First-principles data

substitutional fluorine impurity (F_O) in amorphous InGaZnO₄ prepared by melt quenching at 3 K/ps, O site originally coordinated by Zn (1.97 Å) and three In (2.10, 2.27 and 2.45 Å) by HSE06 (relaxed in HSE06) (remark: a learned potential made the glass; not checked against measurements; one site in one model) => Fermi level, counted upwards from the conduction band minimum, at which the ion takes two electrons and parts into a neutral O vacancy and a distant ion (charge +1) 0.73 eV